cubic gallium(III) arsenide, interstitial carbon atom (C_{i}), charge 0, spin 1, about Cs symmetry, nucleus: As with 4 Ga at 2.42 to 2.46 Å, 4.91 Å from the atom with the most spin, mean of 2 alike | DD-PBE0 on HSE06 geometries | arsenic-75 quadrupolar coupling constant CQ: 15.6 MHz | ∫(ρ↑ − ρ↓) dV over the atom's Voronoi cell: 0.032 electrons